DFT results

formula, system, theory, remark, result
monoclinic HfO2, "Fe interstitial defect, in its lowest form at each charge", r2SCAN, not checked against measurements, "relaxation volume ΔV_rel of the +2 charge state, Fermi energy at the valence band edge 6.3 Å^3; relaxation volume in charge state +2 with the Fermi level at the conduction band minimum 8.1 Å^3"
bare C54-TiSi2(001), "surface Ti atom (bonded to H and 7 Si, and to C and Al of the adsorbate; 0.1 Å above the adsorbate-free surface's top heavy atom) beside reacted AlMeCl2 (inserted into a surface bond), coverage 0.64 per nm²", PBEsol ΔSCF on r2SCAN+rVV10 geometries, "its lab check passed, but had no case like this; the thin slab distorts; the surface is metastable, as it has a lower form; its calibration, in a metal, may not carry over; other products may be lower", "binding energy of the Ti 2p3/2 photoemission line (zero at the Fermi level, calibrated using one measured line) 453.86 eV"
OH-terminated α-cristobalite SiO2(101) bearing 4.9 single Si–OH groups per square nanometer, "Sb atom (in C4H12N2Sb; bonded to 2 N, and to O of the surface) of the adsorbed product of the step O-H* + Sb(NMe2)3 → O-Sb(NMe2)2* + HNMe2, coverage 0.61 per nm²", r2SCAN on r2SCAN+rVV10 geometries, "the product may have lower forms; less sure, as electrons probably drifted into a level that the hole pulls down", "atoms-in-molecules (AIM) charge on Sb with the core vacancy present and its charge counted 2.03 e; number of electrons gained by the adsorbate on core-hole formation from Bader analysis, which overestimates the charge transfer 0.20"
third saddle point in the aqueous-phase reaction of HF2⁻ with the Si-Si bond of SiH(SiH3)2-SiH3 (Si cluster model), "6 further explicit waters, etchant at 1 mol/L, associative path; at this point: 2 H transfers", B3LYP-D4/C-PCM, -, r(Si–Si_leaving) 3.542 Å; abs(ν_imag) 942 cm-1
copper substituted for silicon at the (114)[1-10] symmetrical tilt grain boundary in C11b-structured MoSi2, one solute atom per 0.81 nm², PBEsol, not checked against measurements; the fracture surfaces are metastable, "change in Griffith work of interfacial separation per solute atom (Rice-Wang, negative if embrittling), solute kept at the site where cleavage finds it 0.64 eV"
"OH/H-terminated Si(100)-(2×1) (one of each per dimer, all OH on the same side of the dimer row)", "O atom (in O2S; bonded to S, and to Si of the surface; one of 2 alike) of reacted SO2 (inserted into a surface Si-Si bond), coverage 0.85 per nm²", r2SCAN+rVV10, "the surface is metastable, as it has a lower form; other products may be lower", oxygen–sulfur bond length 1.62 Å; O–Si bond length to the surface 1.69 Å; vertical distance above the highest heavy atom of the adsorbate-free surface 0.0 Å
"one incorporated water molecule, molecular or as an OH pair, in amorphous Ga-Zn-O with atomic ratio Ga:Zn = 1:1", "at a site beside a void where it rests at charge 0 as two hydroxyls, with O bonded to Zn at 2.01 Å, Zn at 2.04 Å, Zn at 2.07 Å, and O bonded to Zn at 1.95 Å, Zn at 1.97 Å, Zn at 2.15 Å, Fermi level at the conduction band minimum, against water vapour", DD-PBE0, "a learned potential made the glass; not checked against measurements, and a related check on crystals missed; without dispersion; one site in one model; includes a lasting rearrangement of the glass", "defect formation energy, q = 0 -1.49 eV"
bare a-Al2O3 surface, "surface Al atom (bonded to 4 O, and to P of the adsorbate; 1.2 Å below the adsorbate-free surface's top heavy atom) beside intact adsorbed PH3, coverage 0.90 per nm²", HSE06 ΔSCF on r2SCAN+rVV10 geometries, "its lab check passed, but had no case like this; one small patch, and a learned potential made the glass; its calibration, in a metal, may not carry over", binding energy Eb of the aluminum 2p3/2 level with respect to the vacuum level of the surface without adsorbates (calibrated to one measured line) 80.19 eV